Calculated properties

Calculations on Nb2RuSi2 (P4/mbm) with r2SCAN meta-GGA yield a Nb-4d N(EF) per eV per Nb atom of 0.35, a Ru-4d N(EF) per eV per Ru atom of 0.12 and a Si-3p N(EF) per eV per Si atom of 0.019. Calculations on Y2TiPt3Ge4 (P-4m2) with r2SCAN meta-GGA yield an Y-4d N(EF) per eV per Y atom of 0.37, a Ti-3d N(EF) per eV per Ti atom of 1.12, a Pt-5d N(EF) per eV per Pt atom of 0.20, a Ge-4s N(EF) per eV per Ge atom of 0.030 and a Ge-4p N(EF) per eV per Ge atom of 0.19. With r2SCAN meta-GGA, we obtain for Zr2Sb (I4/mmm) a Zr-4d N(EF) per eV per Zr atom of 0.80, a Sb-5s N(EF) per eV per Sb atom of 0.008 and a Sb-5p N(EF) per eV per Sb atom of 0.098. Calculations on V2Ni3Rh3 (Pmmm) with r2SCAN meta-GGA yield a V-3d N(EF) per eV per V atom of 0.99, a Ni-3d N(EF) per eV per Ni atom of 0.77 and a Rh-4d N(EF) per eV per Rh atom of 0.46. With r2SCAN meta-GGA, we obtain for Ca2Ni5Sb3 (Cmc2_1) a Ca-3d N(EF) per eV per Ca atom of 0.29, a Ni-3d N(EF) per eV per Ni atom of 0.59, a Sb-5s N(EF) per eV per Sb atom of 0.029 and a Sb-5p N(EF) per eV per Sb atom of 0.36. With r2SCAN meta-GGA, we obtain for CrNi2Ir (P4/mmm) a Cr-3d N(EF) per eV per Cr atom of 0.95, a Ni-3d N(EF) per eV per Ni atom of 0.98 and an Ir-5d N(EF) per eV per Ir atom of 0.87. With r2SCAN meta-GGA, we obtain for Sr3IrZn2 (Pnma) a Sr-4d N(EF) per eV per Sr atom of 0.59, an Ir-5d N(EF) per eV per Ir atom of 0.44 and a Zn-3d N(EF) per eV per Zn atom of 0.009. Calculations on MgPdIn (I4mm) with r2SCAN meta-GGA yield a Pd-4d N(EF) per eV per Pd atom of 0.14, an In-5s N(EF) per eV per In atom of 0.087 and an In-5p N(EF) per eV per In atom of 0.43. With r2SCAN meta-GGA, we obtain for ScGe (Pnma) a Sc-3d N(EF) per eV per Sc atom of 0.63, a Ge-4s N(EF) per eV per Ge atom of 0.008 and a Ge-4p N(EF) per eV per Ge atom of 0.15. Calculations on Ba3Rh7B2 (R-3m) with r2SCAN meta-GGA yield a Ba-5d N(EF) per eV per Ba atom of 0.24, a Rh-4d N(EF) per eV per Rh atom of 0.63 and a B-2p N(EF) per eV per B atom of 0.18. With r2SCAN meta-GGA, we obtain for ScIn (Cmcm) a Sc-3d N(EF) per eV per Sc atom of 0.95, an In-5s N(EF) per eV per In atom of 0.035 and an In-5p N(EF) per eV per In atom of 0.27. With r2SCAN meta-GGA, we obtain for ZrTi2Rh4As4 (Pm) a Zr-4d N(EF) per eV per Zr atom of 0.62, a Ti-3d N(EF) per eV per Ti atom of 1.36, a Rh-4d N(EF) per eV per Rh atom of 0.71, an As-4s N(EF) per eV per As atom of 0.020 and an As-4p N(EF) per eV per As atom of 0.27.